DFT results

Task: estimate the r2SCAN+rVV10 on rev-vdW-DF2 geometries result for one Co atom on free-standing pristine monolayer 1H-NbS2 (remark: this method missed its lab check; noisy, as this method makes the sheet falsely magnetic).
Answer: binding strength at the deepest site, measured from the isolated atom (positive if bound) 3.96 eV and transition-state energy for penetration relative to the free atom -1.51 eV

Q: What does LAK on r2SCAN geometries give for an O atom (bonded to 2 In and 1 Ga; 3.39 Å from the defect) at interstitial H (charge +1; as a hydroxyl; nearest metals Ga at 2.5 Å, Zn at 2.6 Å, In at 2.7 Å, In at 2.9 Å and In at 3.1 Å) in amorphous In-Ga-Zn oxide (In:Ga:Zn = 3:1:1) (remark: such values missed their lab check; a learned potential made the glass)?
A: The ¹⁷O quadrupolar coupling constant C_Q is 4.30 MHz.

Q: What does PBEsol ΔSCF on r2SCAN+rVV10 geometries give for a C atom (bonded to 3 H and C) of intact adsorbed EtOH on bare C54-TiSi2(001) (coverage 0.64 per nm²) (remark: not checked against measurements; the thin slab distorts; the surface is metastable, as it has a lower form; the hole is probably overscreened in this small cell)?
A: The core-level C 1s binding-energy shift (relative to C bonded to 3 H and C in gaseous EtOH, after adding the adsorbate-free surface's work function) is -0.90 eV.

Task: estimate the transition-state theory on ωB97M-V//PBE0-D3(BJ) result for the gas-phase reaction Ge(NEtMe)4 + HF → GeF(NEtMe)3 + HNEtMe (remark: not checked against measurements; the reactants first form a complex; the barrier from the reactants' complex may be much higher).
Answer: base-10 logarithm of the per-molecule reaction rate in s⁻¹ at 200 °C and p(co-reactant) = 100 Pa 2.5, base-10 logarithm of the per-molecule reaction rate in s⁻¹ at 300 °C and p(co-reactant) = 100 Pa 2.5 and base-10 logarithm of the per-molecule reaction rate in s⁻¹ at 400 °C and p(co-reactant) = 100 Pa 2.6

Task: estimate the ωB97M-V//r2SCAN+rVV10 result for the reaction O-[C4H12NSi]* + Mo(NtBu)2(NMe2)2 → O-Mo(NtBu)2(NMe2)* + [C4H12NSi]NMe2 (Mo(NtBu)2(NMe2)2 = bis(tert-butylimido)bis(dimethylamido)molybdenum) at a full inhibitor layer of bis(dimethylamino)dimethylsilane (bound by SiMe2(NMe2)2 + H* → SiC4H12N* + C2H7N; 2.1 per nm²) on amorphous SiO₂ film surface with an areal OH density of 4.1/nm² (1.45 nm² cell) (remark: not checked against measurements; from a constrained structure, not a true saddle; one patch of a glass that a learned potential made; the slab has a lower form).
Answer: ΔE_TS (vs. separated reactants) 0.87 eV and E_a from the adsorbed state 1.77 eV

Task: estimate the HSE06 on r2SCAN geometries result for an O atom (bonded to 1 In, 1 Ga and 1 Zn; 2.80 Å from the defect) at interstitial H (charge -1; as a hydroxyl; nearest metals Zn at 2.3 Å, Ga at 2.5 Å, In at 2.7 Å, In at 2.7 Å and In at 2.7 Å) in non-crystalline In–Ga–Zn oxide with [In]:[Ga]:[Zn] = 3:2:1 (remark: such values missed their lab check; a learned potential made the glass; it may ionize in a larger cell; metals trap two of the electrons, and in HSE06 such forms are almost never as stable as charge +1; includes a lasting rearrangement of the glass).
Answer: ¹⁷O quadrupolar coupling constant C_Q 4.77 MHz

Task: estimate the PBEsol result for the Ni vacancy on Ni/Si-terminated L12 Ni3Si(111) (ideal cut) (remark: the same calculation in r2SCAN missed its lab check on pure metals' adatoms).
Answer: activation energy for migration 0.75 eV and ΔE_f + ΔE_m for diffusive transport, stoichiometric crystal at 300 °C 1.71 eV

Q: What does B2GP-PLYP-D3(BJ)//ωB97X-D3(BJ) give for ion-pair production in the gas phase (e + GeCl₃(NH₂) → GeCl₂(NH₂)⁺ + Cl⁻ + e) (remark: not checked against measurements)?
A: The E_th (thermochemical, 0 K) is 7.97 eV.

Task: estimate the CCSD(T)//ωB97X-D3(BJ) result for the gas-phase dissociative electron attachment e⁻ + nPr → C2H5 + CH2⁻ (parent molecule: propyl radical) (remark: not checked against measurements).
Answer: E_th (thermochemical, 0 K) 3.51 eV

Task: estimate the rev-vdW-DF2 result for cyclo[CH₂CH₂CH₂CH₂CH]* ⟶ cyclo[CH₂CH₂CH₂CHCH]* + H* on RuAl(100) with Al termination.
Answer: d_TS(C-H), breaking bond 1.95 Å, absolute value of the transition-state imaginary frequency, frozen slab 326 cm-1, total net Bader charge of the adsorbed species in the TS geometry -0.89 e and zero-point energy contribution to the forward activation barrier -0.13 eV

Task: estimate the a collision-limit estimate on ωB97M(2)//PBE0-D3(BJ) result for the gas-phase reaction [Y(NEtMe)3]2 → 2 Y(NEtMe)3 (remark: not checked against measurements).
Answer: upper-bound log10 k(p→∞) at 200 °C, with k in s⁻¹ -7.5, upper-bound log10 k(p→∞) at 300 °C, with k in s⁻¹ -2.8 and upper-bound log10 k(p→∞) at 400 °C, with k in s⁻¹ 0.6

Q: What does r2SCAN give for an O atom (bonded to 4 In; 3.83 Å from the defect) at interstitial H (charge +1; as a hydroxyl; nearest metals Zn at 2.4 Å, Zn at 2.6 Å, In at 2.6 Å, In at 2.8 Å and In at 3.0 Å) in amorphous ternary oxide containing indium and zinc in a mole ratio of 1 to 1 (remark: such values missed their lab check; a learned potential made the glass; the sign means little, as η is near 1)?
A: The ¹⁷O quadrupolar coupling constant C_Q is -1.88 MHz and the quadrupolar asymmetry parameter η_Q is 0.94.